{"formula": "BaTi2As2O", "sg": "P4/mmm", "case": "neutral As interstitial, 24-atom cell, from the pure elements", "xc": "PET-OMat-S (machine-learned potential)", "energy of formation [eV]": 1.47}